Rh2CoTe2Se2 in No. 74
functional: PET-OMAD-S (machine-learned potential)
K_0: 116 GPa

TlGdSe2 in No. 166
functional: MACE-MPA-0 (machine-learned potential)
K_0: 35 GPa

VNi5 in Cmmm
functional: MEAM (force field)
remark: doubtful: it relaxed to a cell whose proportions differ from the given one's by over 8%
K_0: 196 GPa

CdNa2SiS4 in No. 121
functional: r2SCAN
K_0: 42 GPa

Pd4AuY in No. 216
functional: PET-OMat-S (machine-learned potential)
K_0: 131 GPa

YCd2SrTe4 in No. 10
functional: MACE-MPA-0 (machine-learned potential)
K_0: 35 GPa

Mn3N in P-6m2
functional: PBEsol
K_0: 341 GPa

F in P21/c
functional: rev-vdW-DF2
K_0: 6 GPa

AlRbS2 in No. 84
functional: PBEsol
K_0: 10 GPa

Ni2La3N6 in No. 139
functional: PET-OMat-S (machine-learned potential)
K_0: 153 GPa

Ti3TaC2Ge2 in No. 25
functional: PET-OMat-S (machine-learned potential)
K_0: 142 GPa

Ga2ClBr5 in Pm
functional: PET-OMat-S+D3(BJ) (machine-learned potential)
K_0: 7 GPa